Calculated properties

Al(N(CH3)2)Cp adsorbed on Al/Sc-terminated Al3Sc(111) / r2SCAN+rVV10//rev-vdW-DF2 (remark: the same calculation in rev-vdW-DF2 missed its lab check) / formation energy referenced to solid Al and gas-phase CH4, NH3 and H2 6.75 eV
adsorbed MoO2(HBr)(NH) on β-phase Mo2N(001) with a mixed Mo–N termination / optB88-vdW//rev-vdW-DF2 (remark: the same calculation in rev-vdW-DF2 missed its lab check; some starts fell apart, so it may be short-lived) / ΔEf (vs. Mo(s), HBr(g), NH3(g), H2O(g), H2(g)) -3.13 eV
CCHC on Rh(111) with 4.0 preadsorbed CO per nm², 1.01 nm² cell / rev-vdW-DF2 (remark: this method missed its lab check on clean surfaces) / formation energy referenced to gas-phase CH4 and H2 3.93 eV / coverage-induced change in adsorption energy from the clean surface (positive if weaker) 0.08 eV
N on O's site in amorphous In-Ga-Zn oxide (In:Ga:Zn = 1:2:1), at an O site originally bonded to Ga at 1.82 Å, Ga at 1.85 Å, Ga at 2.09 Å, Fermi level at the conduction band minimum, against ½N2 and ½O2 / HSE06 (relaxed in HSE06) (remark: a learned potential made the glass; not checked against measurements, and a related check on crystals missed; one site in one model; includes a lasting rearrangement of the glass) / E_f (q = +1) 4.58 eV / E_f (q = 0) 4.36 eV
fluorine-on-oxygen substitutional defect in amorphous indium-gallium-zinc oxide (In:Ga:Zn molar ratio of 5:1:6), at an O site originally bonded to In at 2.03 Å, Zn at 2.05 Å, In at 2.09 Å, Zn at 2.44 Å, Fermi level at the conduction band minimum, against ½F2 and ½O2 / HISS (remark: a learned potential made the glass; not checked against measurements; one site in one model; in a larger cell the conduction band may take its electrons) / E_f (q = -1) 0.40 eV
Ti(CH2)(CH3) adsorbed on N/Ti-terminated TiN(100) / r2SCAN+rVV10//rev-vdW-DF2 (remark: the same calculation in rev-vdW-DF2 missed its lab check) / formation energy relative to Ti(s), CH4(g) and H2(g) 1.67 eV
nitrogen-on-oxygen substitutional defect in amorphous indium-gallium-zinc oxide (In:Ga:Zn molar ratio of 2:2:1), at an O site originally bonded to Ga at 1.86 Å, Ga at 1.92 Å, In at 2.17 Å, Fermi level at the conduction band minimum, against ½N2 and ½O2 / DD-PBE0 (remark: a learned potential made the glass; not checked against measurements, and a related check on crystals missed; a single hole may be bound too weakly; one site in one model) / E_f (q = 0) 4.62 eV
interstitial H near the interface of SiO2 on Si(001) under 1.5% biaxial compression, 0.5 Å into the amorphous SiO2 from interface 1, bonded to 1 Si at charge +1, bonded to 1 Si at charge -1, Fermi level at the VBM of Si, against H2 molecules / HISS (remark: one site in one model; a lower state of another sort isn't counted; not checked against measurements) / E_f (q = -1) 2.39 eV